[PET-OMat-S (machine-learned potential)] orthorhombic TiMoN2 (No. 38): minimum optical phonon frequency ω_min at the Γ point (imaginary modes negative) = 231.7 cm-1
[PET-OMat-S (machine-learned potential)] orthorhombic Ti2MoSn (No. 63): minimum optical phonon frequency ω_min at the Γ point (imaginary modes negative) = 96.22 cm-1